First-principles data

1. the first transition state in the aqueous oxidation of the Si-Sn bond of SiF3-SnH3 (a cluster model of SiGeSn) by H2O2, 3 further explicit waters, etchant at 1 mol/L, multistep oxidation; at this point: Si-O forms and H transfer: ωB97M-V/SMD//B3LYP-D4 Wiberg bond index (WBI) for the Si-Sn bond to the departing group 0.89, net atomic charge of the silicon centre from intrinsic atomic orbitals 1.59 e, intrinsic atomic orbital (IAO) charge of the departing tin 0.42 e, Si-O WBO (bond being formed) 0.36
2. first transition state in the aqueous oxidation of the Si-Sn bond of SiH2(OH)-SnH3 (a cluster model of SiGeSn) by HO2⁻, 3 further explicit waters, etchant at 1 mol/L, multistep oxidation; at this point: Si-O forms: ωB97M-V/SMD//B3LYP-D4 Wiberg bond index (WBI) for the Si-Sn bond to the departing group 0.93, net atomic charge of the silicon centre from intrinsic atomic orbitals 0.82 e, intrinsic atomic orbital (IAO) charge of the departing tin 0.45 e, Si-O WBO (bond being formed) 0.15